1. selenium atom replacing sulfur in a free-standing 2H-WS2 monolayer: hybrid DFT (HSE06) (remark: not checked against measurements) q = 0 formation energy w.r.t. solid Se and α-S 0.40 eV
2. Mn_W with an adjacent Se vacancy in freestanding single-layer 2H-WSe2: hybrid DFT (HSE06) (remark: a hybrid suits the metal reservoir poorly; a lower bound, as the guest's own compounds aren't counted; not checked against measurements) E_f(q = 0), W-rich, μ_Mn = μ(α-Mn) 2.92 eV, E_f(q = 0), Se-rich, μ_Mn = μ(α-Mn) 1.94 eV